Computed values

r2SCAN meta-GGA run on manganese gallium nitride Mn2GaN in P6_3/mmc finished: ε′(633 nm) = -0.43, imaginary part of the dielectric constant at a wavelength of 633 nm = 20